First-principles data

- TiNbRu2 in Fm-3m, cubic: SCAN Fermi-surface average of vF 3.150 10⁵ m/s
- AuCuAg in P3m1, trigonal: HSE (remark: doubtful) Fermi-surface average of vF 12.87 10⁵ m/s
- hcp Pt: BEEF-vdW Fermi-surface average of vF 3.299 10⁵ m/s
- Zn3Cd in Pm-3m: N12-SX (remark: doubtful) Fermi-surface average of vF 14.79 10⁵ m/s
- AgLa2Y in I-4m2, tetragonal: HISS Fermi-surface average of vF 2.588 10⁵ m/s
- beta″-MgAl3: mBEEF (remark: doubtful) Fermi-surface average of vF 12.91 10⁵ m/s
- AuSnSb2 in Cmmm, orthorhombic, at 0.5 GPa: rev-vdW-DF2 Fermi-surface average of vF 9.050 10⁵ m/s
- BiTe3 in P4/mmm, tetragonal: HSE Fermi-surface average of vF 13.91 10⁵ m/s
- ZnSi in R-3m, rhombohedral, on the lattice of ZnAl: GGA-PBEsol (remark: doubtful) Fermi-surface average of vF 10.96 10⁵ m/s
- Pd3Ag in Pm-3m: GGA-PBEsol (remark: doubtful) Fermi-surface average of vF 3.127 10⁵ m/s
- Ba2AgGa in R3m, rhombohedral: TM (remark: doubtful) Fermi-surface average of vF 2.609 10⁵ m/s
- W3Mn in Fm-3m, cubic: OFR2 (remark: doubtful) Fermi-surface average of vF 3.416 10⁵ m/s
- Co3Ni in Pm-3m, cubic, at 6 GPa: DFT-LDA (remark: doubtful) Fermi-surface average of vF 2.875 10⁵ m/s
- ordered In0.5Al0.5Sb in P4/mmm, tetragonal: DFT-LDA (remark: doubtful) Fermi-surface average of vF 9.133 10⁵ m/s
- Sc2AuIn in P4/mmm, tetragonal, at 1 GPa: SCAN (remark: doubtful) Fermi-surface average of vF 4.240 10⁵ m/s
- TiC in P-6m2, hexagonal: GW (G₀W₀@PBEsol) (remark: doubtful) Fermi-surface average of vF 2.796 10⁵ m/s
- W2IrCu in Cmmm, orthorhombic: HISS (remark: doubtful) Fermi-surface average of vF 6.406 10⁵ m/s
- MgScSn2 in P4/mmm, tetragonal: GGA-PBEsol (remark: doubtful) Fermi-surface average of vF 6.067 10⁵ m/s
- NbWPd2 in Pmmm, orthorhombic: GGA-PBEsol (remark: doubtful) Fermi-surface average of vF 4.062 10⁵ m/s
- Nb2Ag in I4/mmm, tetragonal: r²SCAN (remark: doubtful) Fermi-surface average of vF 5.376 10⁵ m/s
- ZnZr3 in Pmm2, orthorhombic: LDA (VWN) Fermi-surface average of vF 2.219 10⁵ m/s
- PtAu3 in C2/m, monoclinic, +2.4% biaxial strain in the (001) plane: r²SCAN Fermi-surface average of vF 8.592 10⁵ m/s, strain energy 5.525 meV atom⁻¹, ⟨σ∥⟩ (tension positive) 2.196 GPa
- ZrHfN2 in P-6m2: GGA-PBEsol (remark: doubtful) Fermi-surface average of vF 4.832 10⁵ m/s
- RbAs in Cmcm, orthorhombic: DFT-LDA (remark: doubtful: the k-mesh, or the interpolation on it, may be too coarse) Fermi-surface average of vF 4.627 10⁵ m/s